clean m-ZrO₂(1̄11), surface Zr atom (bonded to 6 O and H; 0.9 Å below the adsorbate-free surface's top heavy atom) beside intact adsorbed SiHCl3, coverage 0.75 per nm²
functional: HSE06 ΔSCF on r2SCAN+rVV10 geometries
remark: its lab check passed, but had no case like this; its calibration, in a metal, may not carry over; at best metastable, as a reacted form is lower; less sure for a transition metal in a compound
core-level Zr 3d5/2 binding energy (from the vacuum level of the adsorbate-free surface, calibrated to one measured line): 186.46 eV